- BaPbSe2 (P63/mmc): SCAN electron effective mass m* 0.24 mₑ
- In3Os (P42/mnm): r2SCAN meta-GGA electron effective mass m* 0.58 mₑ
- CsN3 (R-3m): DFT (PBEsol) electron effective mass m* 0.83 mₑ
- Al3As4Cd4GaO4 (P1): r²SCAN+D3(BJ)-ATM electron effective mass m* 0.12 mₑ
- CaNaS2Tl (C2/m): r2SCAN meta-GGA electron effective mass m* 0.51 mₑ
- AsClSe (P3m1): HLE16 electron effective mass m* 0.38 mₑ
- Cs2Pb2S2Se2Sr (C2/m): mBJ (remark: doubtful) electron effective mass m* 0.54 mₑ
- Mg2Pb2SSe3 (P3m1): r2SCAN meta-GGA electron effective mass m* 0.45 mₑ
- CaNaP (F-43m): DFT (PBEsol) electron effective mass m* 0.66 mₑ
- GaNbO4 (P21212): revTPSS electron effective mass m* 1.02 mₑ
- GeMg2N4Sn (I-4): DFT (PBEsol) electron effective mass m* 0.18 mₑ
- GeInS3 (P-31m): DFT-LDA electron effective mass m* 0.23 mₑ